First-principles data

- α-gallium sesquioxide [R-3c, rhombohedral], Re dopant on a Ga site, 1 in every 16 substituted: rMS-RPBEl (remark: doubtful: differences from other cells or methods may come from unequal k-meshes, smearings or other settings) largest local spin magnetic moment μ_spin 1.798 μ_B
- Rb3Mn2Br7 [I4/mmm, tetragonal]: r²SCAN (remark: not the ground state) largest local spin magnetic moment μ_spin 4.617 μ_B
- NiCO5 [P1]: TASK (remark: doubtful: the run may have ended in a false, metastable or unconverged electronic or spin state) largest local spin magnetic moment μ_spin 1.477 μ_B
- InGaTe2, Ni dopant on an In site in a sheet, 1 in every 9 substituted: HSE largest local spin magnetic moment μ_spin 1.347 μ_B
- Ba2UNiO6 [Fm-3m, cubic]: r²SCAN largest local spin magnetic moment μ_spin 1.621 μ_B
- vanadium(IV) oxide (VO2) [Cmcm, orthorhombic], (100) face, t_film = 8.4 Å: HSE largest local spin magnetic moment μ_spin 1.596 μ_B
- potassium chromite (KCrO2) [P63/mmc, hexagonal], (11-20) face, t_film = 7.6 Å: LDA (remark: not the ground state) largest local spin magnetic moment μ_spin 3.045 μ_B
- Ba2CaRuO6 [Fm-3m], (110) surface, 5.9 Å film: r²SCAN (remark: not the ground state) largest local spin magnetic moment μ_spin 1.034 μ_B
- MnSb2Te4 [P-1]: GAM (remark: not the ground state) largest local spin magnetic moment μ_spin 4.280 μ_B
- rubidium lanthanum tungstate (RbLaW2O8) [C2/m, monoclinic], P dopant on an O site (site 4 of 5), 1 in every 16 substituted: HSE (remark: doubtful: differences from other cells or methods may come from unequal k-meshes, smearings or other settings) largest local spin magnetic moment μ_spin 0.395 μ_B
- Ba7Tl13ZnS14 [R3, rhombohedral]: MS1 largest local spin magnetic moment μ_spin 0.106 μ_B
- MoIr, (110) surface slab, thickness ≈ 10 Å, indexed as {100} in the underlying cubic cell, Co substituted for the outermost Ir: r²SCAN (remark: doubtful) largest local spin magnetic moment μ_spin 1.834 μ_B